- Ca3TaO6 (space group R-3): hybrid DFT (HSE06) size of the largest magnetic moment inside any oxygen atomic sphere 0.23 μ_B
- hexagonal CrBa3S5 (space group P63/mcm): r2SCAN+SOC orbital moment μL of Cr for spins parallel to the c axis -0.015 μ_B, μ_orb of Cr (spins ∥ [1 −1 0]) -0.016 μ_B
- tetragonal Ga4RhCo2 (space group I4/mmm): r2SCAN+SOC orbital moment μL of Co for spins parallel to the c axis 0.035 μ_B
- InAlN2 (space group Pna21), Mn on In's site, in equilibrium with the phases into which the crystal would decompose: r2SCAN with HSE06 band edges formation energy at the VBM for charge state +4 -0.20 eV, formation energy at the VBM for charge state +3 -0.88 eV, formation energy at the VBM for charge state +2 -1.15 eV, formation energy at the VBM for charge state +1 -0.08 eV, formation energy at the VBM for charge state 0 1.38 eV
- hexagonal In2SrN2 (space group P63/mmc): DFT (r2SCAN) hole effective mass including the polaron correction 0.47 m0
- SnSe2/PbI2 bilayer: HSE06 with a spin-orbit shift theoretical Eg(PbI2) 2.450 eV, theoretical Eg(SnSe2) 1.452 eV
- tetragonal CuMnYGe2 (space group I-4m2): r2SCAN+SOC orbital moment μL of Mn for spins parallel to the c axis 0.011 μ_B, mL(Mn) with spins along the a direction 0.013 μ_B
- BaIr3Ge2 (space group P6/mmm), 193Ir Mössbauer spectrum: DFT (r2SCAN) Mössbauer quadrupole splitting of iridium 0.91 mm/s, EFG Vzz (Ir) 5.82 ×10²¹ V/m², Ir quadrupolar asymmetry parameter ηQ 0.32
- KMoH2Br8 (space group P-1): r2SCAN+U+rVV10 shifted to the HSE06 gap α at 589 nm (direct transitions only) 14 per μm
- alpha-Sn4Ir: DFT (r2SCAN) EFG Vzz (Ir) 4.16 ×10²¹ V/m², Ir quadrupolar asymmetry parameter ηQ 0.50, magnitude of e²qQ/h at the Ir site 82.1 MHz, position of the highest-frequency peak in the iridium NQR spectrum 42.7 MHz
- CrN(100) with a VN(100) overlayer: r2SCAN+rVV10 (remark: this method failed a lab check: work of separation) work of separation 4.01 J/m²
- monoclinic In2Ag3La4 (space group C2/m): DFT (r2SCAN) Weiss temperature θW 108 K
- CaBi6V4O20 (space group P-1), V vacancy, site 2i at 0.06 0.27 0.76, in the growth that favours it most: r2SCAN with HSE06 band edges formation energy at the VBM for charge state +3 0.91 eV
- monoclinic AuRhBa2 (space group P21/m), Mössbauer hyperfine parameters of 197Au: DFT (r2SCAN) Mössbauer quadrupole splitting of gold 2.86 mm/s, EFG Vzz (Au) 25.6 ×10²¹ V/m², Au quadrupolar asymmetry parameter ηQ 0.56
- tetragonal IrRh4Sr2Sb3 (space group P-4m2), Mössbauer hyperfine parameters of 193Ir: DFT (r2SCAN) Mössbauer quadrupole splitting of iridium 1.23 mm/s, EFG Vzz (Ir) 7.99 ×10²¹ V/m², Ir quadrupolar asymmetry parameter ηQ 0.00
- orthorhombic strontium lutetium oxide (space group Pnma), interstitial Lu, in the growth that favours it most: r2SCAN with HSE06 band edges E_form (EF at midgap) 2.30 eV